IrAgRb2F6 (space group No. 225) | r²SCAN | calculated band gap: 2.1 eV
AgLi2Y3 (space group No. 123) | r²SCAN | volume: 25 Å³/atom
SnHf2SSe5 (space group No. 8), +1% uniaxial strain parallel to [010] | vdW-DF2 | lowest optical phonon at the zone centre (negative if imaginary): 31.78 cm⁻¹
AlZn2Ba2 (space group No. 12) | r2SCAN+SOC | density of states within about 0.4 eV of the Fermi level: 0.622 states/eV per atom
AgHg2BS4 (space group I-4) | PET-OMat-S (machine-learned potential) | lowest optical phonon at the zone centre (negative if imaginary): 18.15 cm⁻¹
Pd3Ti3GeSi2 (space group No. 189) | PET-OMat-S (machine-learned potential) | elastic constant C44: 85.30 GPa | Poisson's ratio (Hill average): 0.327 | longitudinal speed of sound in a polycrystal: 5.759 km/s | transverse speed of sound in a polycrystal: 2.921 km/s | elastic Debye temperature: 392.0 K
IrCdRbCl6 (space group No. 149) | HSE | lattice constant a: 6.571 Å | lattice constant c: 7.304 Å | density: 3.665 g/cm³ | mean distance to the nearest neighbour: 2.490 Å | mean distance from Cl to its 2 nearest neighbours: 2.498 Å
AgTiZr (space group No. 107), -1% uniaxial strain parallel to [100] | r²SCAN | density of states within about 0.2 eV of the Fermi level: 0.639 states/eV per atom | mean Fermi velocity: 3.425 10⁵ m/s | energy relative to the unstrained cell: 0.676 meV/atom | uniaxial stress, positive in tension: -1.106 GPa